First-principles data

compound; space group; system; method; remark; result
PuPd2Si2; I4/mmm; -; MACE-MPA-0 (machine-learned potential); -; ΔEf -0.8 eV per atom
PtCoSn; C2/m, No. 12; -; DFT (LDA); doubtful: it includes the strain energy of another functional's geometry; ΔEf -0.1 eV per atom
C₆H₂B₂Cl₂Se₄; P-1, No. 2; -3% biaxial strain parallel to (001); rVV10; -; V/N 18 Å^3/atom
Nb₄ZnC₂As; P-6m2, No. 187; +1.5% biaxial strain parallel to (0001); DFT (PBEsol); -; "electronic density of states near the Fermi level (within about 0.2 eV) 0.345 states/eV per atom; energy relative to the unstrained structure 5.705 meV/atom; mean in-plane stress σ∥ (positive = tensile) 4.645 GPa"
Pb₄HgTe₅; I4/mmm, No. 139; -; hybrid DFT (HSE06); doubtful: the average over energy may be far from the value at the Fermi level itself, and can even change the other way; electronic density of states near the Fermi level (within about 0.2 eV) 0.090 states/eV per atom
MgSnP₂O₈; C2/m, No. 12; +1% biaxial strain parallel to (010); WC; -; calculated energy band gap 2.8 eV
Ni₄AgSe₈; F-43m, No. 216; under uniaxial strain of +2.4% in the [111] direction; PET-OMAD-S (machine-learned potential); -; "energy relative to the unstrained structure 2.088 meV/atom; tension-positive uniaxial stress 1.439 GPa"
Fe₂CoPd; I4/mmm, No. 139; at the lattice parameters of Fe₂CoNi; vdW-DF2; -; total magnetic moment per atom 1.8 μB/atom